When TiCuGaAl [Pmmm] (on the lattice of HfCuGaAl) is calculated with DFT-r2SCAN, the lowest zone-center optical phonon frequency (negative if imaginary) is 107.4 1/cm, the total EPC strength λ is 0.253 and the electron mean free path at 300 K is 9.358 nm.

We ran DFT-r2SCAN on Ba3Ta2O8 [R-3m, rhombohedral] and found that its lowest zone-center optical phonon frequency (negative if imaginary) is -49.09 1/cm.

When In2BP3 [I-4m2, tetragonal] is calculated with DFT-PBEsol, the lowest zone-center optical phonon frequency (negative if imaginary) is 51.48 1/cm, the lattice thermal conductivity at 300 K, averaged over x, y and z is 11.43 W/m·K and the mean phonon thermal conductivity κ_ph at 300 K, excluding phonon-isotope scattering is 11.47 W/m·K.

When beta-Ga2O3 [C2/m] (+2.4% biaxial strain in the (100) plane, other dimensions held) is calculated with DFT-PBEsol, the lowest zone-center optical phonon frequency (negative if imaginary) is 102.9 1/cm, the ε_∞ (isotropic average) is 4.323 and the isotropically averaged refractive index n(λ → ∞) is 2.079. When unstrained Ga2O3 (C2/m) is measured, the electronic permittivity is 3.7 (from n squared). When unstrained Ga2O3 (β, C2/m) is measured, the refractive index is 1.95 (at 800 nm, approximate, anisotropy very small).

When NaSeO4 [P-1] is calculated with DFT-PBEsol, the lowest zone-center optical phonon frequency (negative if imaginary) is 75.41 1/cm, the ε_∞ (isotropic average) is 2.692 and the isotropically averaged refractive index n(λ → ∞) is 1.641.

When MoRu [Pmma, orthorhombic] is calculated with DFT-PBEsol, the lowest zone-center optical phonon frequency (negative if imaginary) is 79.21 1/cm.

We ran MACE-MPA-0 (machine-learned potential) on Pd2AuGaSn [P3m1, trigonal] and found that its lowest zone-center optical phonon frequency (negative if imaginary) is 44.15 1/cm.

We ran DFT-r2SCAN on scheelite strontium tungstate (+1.6% [110] uniaxial strain, lateral dimensions fixed) and found that its lowest zone-center optical phonon frequency (negative if imaginary) is 76.59 1/cm, its ε_∞ (isotropic average) is 3.309 and its isotropically averaged refractive index n(λ → ∞) is 1.819. Measurements on unstrained SrWO4 (I41/a) find a refractive index of 1.8719 (at 589 nm, along c).

We ran DFT-PBEsol on Zn2GeSeS3 [Cm, monoclinic] and found that its lowest zone-center optical phonon frequency (negative if imaginary) is 86.33 1/cm, its ε_∞ (isotropic average) is 6.666 and its isotropically averaged refractive index n(λ → ∞) is 2.582.

When MgGa2S2Te2 [C2] is calculated with DFT-PBEsol, the lowest zone-center optical phonon frequency (negative if imaginary) is 60.83 1/cm, the ε_∞ (isotropic average) is 7.493 and the isotropically averaged refractive index n(λ → ∞) is 2.737.

When CoPt8 [I4/mmm, tetragonal] is calculated with MEAM (force field), the lowest zone-center optical phonon frequency (negative if imaginary) is 101.2 1/cm.

When CuAuSn [I4mm, tetragonal] is calculated with DFT-PBEsol, the lowest zone-center optical phonon frequency (negative if imaginary) is 87.12 1/cm, the phonon contribution to the basal-plane electrical resistivity at 300 K is 11.98 μΩ-cm, the phonon contribution to the c-axis resistivity at 300 K is 15.93 μΩ-cm, the total EPC strength λ is 0.557 and the electron mean free path at 300 K is 8.758 nm.

When In2Ga2BAs5 [I-4m2, tetragonal] (+4.5% [110] uniaxial strain, lateral dimensions fixed) is calculated with DFT-r2SCAN, the lowest zone-center optical phonon frequency (negative if imaginary) is 45.34 1/cm.

When InHCl [I4/mmm] is calculated with PET-OMAD-S (machine-learned potential) (remark: doubtful: it relaxed to a cell whose proportions differ from the given one's by over 8%), the lowest zone-center optical phonon frequency (negative if imaginary) is -67.76 1/cm.

When ZnSe (zinc selenide) (ε_[001] = -3%, uniaxial) is calculated with DFT-PBEsol, the lowest zone-center optical phonon frequency (negative if imaginary) is 208.9 1/cm.

We ran DFT-r2SCAN on YSeF (yttrium fluoroselenide) [P63mc, hexagonal] (in the BiSeF lattice) and found that its lowest zone-center optical phonon frequency (negative if imaginary) is 42.13 1/cm, its ε_∞ (isotropic average) is 4.422, its isotropically averaged refractive index n(λ → ∞) is 2.103 and its refractive index difference n_e − n_o is -0.085.

We ran DFT-HSE06 on AuInPd2 [P4/mmm, tetragonal] and found that its lowest zone-center optical phonon frequency (negative if imaginary) is 104.7 1/cm.

When Mg2AgAlSe4 [I-42m] is calculated with DFT-PBEsol, the lowest zone-center optical phonon frequency (negative if imaginary) is 42.50 1/cm, the ε_∞ (isotropic average) is 5.849, the isotropically averaged refractive index n(λ → ∞) is 2.418 and the refractive index difference n_e − n_o is -0.064.

We ran Stillinger-Weber (force field) on Hg2Zn3S5 [R3m] and found that its lowest zone-center optical phonon frequency (negative if imaginary) is 33.77 1/cm.

We ran r2SCAN+D3(BJ)-ATM on Sn2OFBr [Cmme] (+1.8% shear strain between [010] and [001]) and found that its lowest zone-center optical phonon frequency (negative if imaginary) is 45.97 1/cm, its ε_∞ (isotropic average) is 5.633 and its isotropically averaged refractive index n(λ → ∞) is 2.373.

We ran DFT-r2SCAN on SnSi6C2Ge5 [R3m] and found that its lowest zone-center optical phonon frequency (negative if imaginary) is 48.08 1/cm.

When RuPtNi2Ge2 [P4mm] is calculated with DFT-PBEsol, the lowest zone-center optical phonon frequency (negative if imaginary) is 86.35 1/cm.

When 1T-HfSe2 [P-3m1] (-1.6% uniaxial strain along [11-20]) is calculated with rev-vdW-DF2, the lowest zone-center optical phonon frequency (negative if imaginary) is 92.71 1/cm.

When Ta2GaC MAX phase [P63/mmc, hexagonal] (ε_biax = +2.4% in the (0001) plane) is calculated with SevenNet-l3i5 (machine-learned potential), the lowest zone-center optical phonon frequency (negative if imaginary) is 52.39 1/cm.